MoNb₂V (space group P4/mmm) by PBEsol → elastic tensor component C13 151.9 GPa, elastic tensor component C33 319.9 GPa, elastic tensor component C44 24.32 GPa, ν (Hill average) 0.400, v_L (polycrystal) 5.520 km s⁻¹, isotropic aggregate V_S 2.251 km s⁻¹
BaBiSbO6 (space group P312), on the lattice of BaBiAsO6 by r2SCAN → elastic tensor component C13 82.13 GPa, elastic tensor component C33 128.1 GPa, elastic tensor component C44 42.37 GPa, ν (Hill average) 0.361, v_L (polycrystal) 5.056 km s⁻¹, isotropic aggregate V_S 2.355 km s⁻¹
AlAsInP (space group P3m1) by PBEsol → elastic tensor component C13 36.47 GPa, elastic tensor component C33 140.1 GPa, elastic tensor component C44 27.62 GPa, ν (Hill average) 0.288, empirical-model Hv 5.163 GPa, v_L (polycrystal) 5.189 km s⁻¹
NaRhS₂ (space group R3m) by BEEF-vdW → elastic tensor component C13 40.29 GPa, elastic tensor component C33 92.94 GPa, elastic tensor component C44 16.23 GPa, ν (Hill average) 0.317, v_L (polycrystal) 5.002 km s⁻¹, isotropic aggregate V_S 2.589 km s⁻¹
CsScSSe (space group R3m) by PBEsol → elastic tensor component C13 26.99 GPa, elastic tensor component C33 101.3 GPa, elastic tensor component C44 29.54 GPa, ν (Hill average) 0.247, v_L (polycrystal) 4.322 km s⁻¹, isotropic aggregate V_S 2.506 km s⁻¹
FeNi₃ (space group I4/mmm) by PBEsol → elastic tensor component C13 180.2 GPa, elastic tensor component C33 312.3 GPa, elastic tensor component C44 147.9 GPa, maximum atom-resolved spin moment 2.781 μ_B, ν (Hill average) 0.294, v_L (polycrystal) 6.355 km s⁻¹; vs observed: FeNi3 (phase not stated): ordered moment = 2.91 μB (for Fe)
KRhS₂ (space group R3m) by BEEF-vdW → elastic tensor component C13 33.80 GPa, elastic tensor component C33 92.51 GPa, elastic tensor component C44 26.54 GPa, ν (Hill average) 0.275, v_L (polycrystal) 5.074 km s⁻¹, isotropic aggregate V_S 2.827 km s⁻¹
MgS₆Sc₂Si (space group R3̄) by PBEsol → elastic tensor component C13 46.08 GPa, elastic tensor component C33 129.6 GPa, elastic tensor component C44 34.12 GPa, ν (Hill average) 0.289, v_L (polycrystal) 6.158 km s⁻¹, isotropic aggregate V_S 3.354 km s⁻¹
FNTh (space group R3̄m) by PBEsol → elastic tensor component C13 94.08 GPa, elastic tensor component C33 214.5 GPa, elastic tensor component C44 66.29 GPa, ν (Hill average) 0.304, v_L (polycrystal) 4.958 km s⁻¹, isotropic aggregate V_S 2.631 km s⁻¹
Co₂Gd₃Zn (space group P4/mmm) by r2SCAN → elastic tensor component C13 46.49 GPa, elastic tensor component C33 112.5 GPa, elastic tensor component C44 37.29 GPa, maximum atom-resolved spin moment 6.964 μ_B, ν (Hill average) 0.262, v_L (polycrystal) 3.656 km s⁻¹
Mg2CuAlTe4 (space group I-42m) by vdW-DF → elastic tensor component C13 29.90 GPa, elastic tensor component C33 52.60 GPa, elastic tensor component C44 22.73 GPa, ν (Hill average) 0.307, v_L (polycrystal) 3.719 km s⁻¹, isotropic aggregate V_S 1.963 km s⁻¹
I₆In₂LaNa (space group R3) by PBEsol → elastic tensor component C13 11.23 GPa, elastic tensor component C33 13.82 GPa, elastic tensor component C44 4.45 GPa, ν (Hill average) 0.396, v_L (polycrystal) 2.002 km s⁻¹, isotropic aggregate V_S 0.830 km s⁻¹
PtPdGeSi (space group P4mm) by PBEsol → elastic tensor component C13 127.9 GPa, elastic tensor component C33 363.3 GPa, elastic tensor component C44 76.28 GPa, ν (Hill average) 0.337, v_L (polycrystal) 4.731 km s⁻¹, isotropic aggregate V_S 2.346 km s⁻¹
RuY (space group P6₃/mmc) by HSE06 → elastic tensor component C13 69.77 GPa, elastic tensor component C33 290.3 GPa, elastic tensor component C44 29.67 GPa, ν (Hill average) 0.328, v_L (polycrystal) 4.868 km s⁻¹, isotropic aggregate V_S 2.462 km s⁻¹
PbS₄Sr₃ (space group P4/mmm), in the unit cell of Sr₃CaS₄ by PBEsol → elastic tensor component C13 20.33 GPa, elastic tensor component C33 149.0 GPa, elastic tensor component C44 20.98 GPa, ν (Hill average) 0.268, v_L (polycrystal) 4.723 km s⁻¹, isotropic aggregate V_S 2.660 km s⁻¹
MnRh5Ag2 (space group I4/mmm) by PBEsol (remark: not the ground state) → elastic tensor component C13 157.6 GPa, elastic tensor component C33 277.1 GPa, elastic tensor component C44 112.6 GPa, maximum atom-resolved spin moment 2.587 μ_B, ν (Hill average) 0.298, v_L (polycrystal) 5.388 km s⁻¹
Cu₃SSe₃V (space group R3m) by HSE12s → elastic tensor component C13 21.66 GPa, elastic tensor component C33 52.16 GPa, elastic tensor component C44 23.10 GPa, ν (Hill average) 0.248, v_L (polycrystal) 3.482 km s⁻¹, isotropic aggregate V_S 2.015 km s⁻¹
Al₂BaGa₂O₇ (space group P6₃/m), P = 4.5 GPa by PBEsol → elastic tensor component C13 99.69 GPa, elastic tensor component C33 326.5 GPa, elastic tensor component C44 74.50 GPa, ν (Hill average) 0.304, v_L (polycrystal) 7.292 km s⁻¹, isotropic aggregate V_S 3.869 km s⁻¹
BeCd₂Mg₃Se₆ (space group P3m1) by PBEsol → elastic tensor component C13 38.79 GPa, elastic tensor component C33 92.56 GPa, elastic tensor component C44 13.15 GPa, ν (Hill average) 0.370, v_L (polycrystal) 4.094 km s⁻¹, isotropic aggregate V_S 1.859 km s⁻¹
CCoIr₂Mg (space group P4/mmm) by PBEsol → elastic tensor component C13 130.0 GPa, elastic tensor component C33 334.6 GPa, elastic tensor component C44 99.75 GPa, maximum atom-resolved spin moment 0.279 μ_B, ν (Hill average) 0.280, v_L (polycrystal) 5.582 km s⁻¹
CsHgLiTe₂ (space group I4̄m2) by AM05 → elastic tensor component C13 13.31 GPa, elastic tensor component C33 30.93 GPa, elastic tensor component C44 11.39 GPa, ν (Hill average) 0.261, v_L (polycrystal) 2.483 km s⁻¹, isotropic aggregate V_S 1.413 km s⁻¹
Tl2CdGeS4 (space group I-42m) by PBEsol → elastic tensor component C13 18.75 GPa, elastic tensor component C33 94.28 GPa, elastic tensor component C44 8.69 GPa, ν (Hill average) 0.333, v_L (polycrystal) 2.840 km s⁻¹, isotropic aggregate V_S 1.420 km s⁻¹
CoCu₂In₂PtZr₂ (space group P4̄m2) by PBEsol → elastic tensor component C13 141.0 GPa, elastic tensor component C33 186.6 GPa, elastic tensor component C44 71.14 GPa, maximum atom-resolved spin moment 0.242 μ_B, ν (Hill average) 0.363, v_L (polycrystal) 4.606 km s⁻¹
CdO₂S₂Sr₂Zn (space group P3m1) by HSEsol → elastic tensor component C13 49.16 GPa, elastic tensor component C33 94.40 GPa, elastic tensor component C44 32.67 GPa, ν (Hill average) 0.306, v_L (polycrystal) 4.868 km s⁻¹, isotropic aggregate V_S 2.572 km s⁻¹